Calculated properties

Crystal; Space group; Theory; Result
cubic AgBi₅Te₈; F4̄3m; r²SCAN+rVV10; "nearest neighbours (Ag–Te) 2.82 Å; nearest neighbours (Bi–Te) 2.98 Å"
hexagonal IrSnZr; P6̄2m; r2SCAN meta-GGA; "elastic constant (C11) 272 GPa; elastic constant (C12) 145 GPa; elastic constant (C13) 126 GPa; elastic constant (C33) 224 GPa; elastic constant (C44) 80.8 GPa"
(NH4)2TiF5; Pnma; r²SCAN+U+rVV10; mean spins with what they induce (Ti) 1 μB
orthorhombic H₂O₂PRb; Pnma; r2SCAN meta-GGA; "shear modulus 5.7 GPa; Young's modulus 15.2 GPa; Poisson ratio 0.34; density 2.61 g/cm³; hydrostatic bulk modulus 14.1 GPa; universal anisotropy index 1.1"
monoclinic Au₂Ca₃Zn₄; C2/m; r2SCAN meta-GGA; bulk modulus 53 GPa
trigonal BaO₈TiV₂; P3̄m1; HSE06 hybrid DFT; calculated band gap 3.76 eV
tetragonal Ni₃P₄RhY₂; P4̄m2; r2SCAN meta-GGA; "mean Bader charge (Y) 1.77 e; mean Bader charge (Ni) -0.11 e; mean Bader charge (Rh) -0.48 e; mean Bader charge (P) -0.69 e"
orthorhombic Au₃PdY₂; Pmm2; r2SCAN meta-GGA; states at the Fermi level 0.52 per eV per atom
monoclinic Cl₅ITl; C2/c; r²SCAN+rVV10; energy of formation -0.58 eV/atom
tetragonal CrMo₆W; P4/mmm; r2SCAN meta-GGA; states at the Fermi level 0.51 per eV per atom
orthorhombic AgGaSr; Pnma; r2SCAN meta-GGA; "field gradient Vzz (Ga) 3.96 ×10²¹ V/m²; field gradient's asymmetry (Ga) 0.09; quadrupole coupling size (Ga) 16.4 MHz; highest NQR line (Ga) 8.20 MHz"
orthorhombic GeMgRu; Pnma; r2SCAN meta-GGA; "field gradient Vzz (Mg) -0.89 ×10²¹ V/m²; field gradient's asymmetry (Mg) 0.37; quadrupole coupling size (Mg) 4.28 MHz; highest NQR line (Mg) 1.25 MHz; field gradient Vzz (Ru) -7.73 ×10²¹ V/m²; field gradient's asymmetry (Ru) 0.25"
hexagonal Cr₃S₄; P6₃/m; r2SCAN meta-GGA; "field gradient Vzz (Cr) -2.09 ×10²¹ V/m²; field gradient's asymmetry (Cr) 0.08; quadrupole coupling size (Cr) 7.58 MHz; highest NQR line (Cr) 3.80 MHz"
rhombohedral Cu₂Ga₄PdSr; R3̄m; r2SCAN meta-GGA; "electrons per atom (filled shells, Pd 4d) 9.3; band centre from the Fermi level (filled shells, Pd 4d) -3.76 eV; electrons per atom (filled shells, Cu 3d) 9.7; band centre from the Fermi level (filled shells, Cu 3d) -3.48 eV; electrons per atom (filled shells, Ga 4s) 1.3; band centre from the Fermi level (filled shells, Ga 4s) -6.37 eV"
orthorhombic B₄HfNi; Pbam; r2SCAN meta-GGA; mean interband ε2 from 800 to 2500 nm 33
trigonal Au₃CsSe₂; P3̄m1; GW (G0W0@r²SCAN); "calculated least direct gap 3.11 eV; quasiparticle weight at valence top 0.77; quasiparticle weight at conduction bottom 0.81; calculated band gap with spin-orbit coupling 2.69 eV; calculated least direct gap with spin-orbit coupling 2.77 eV"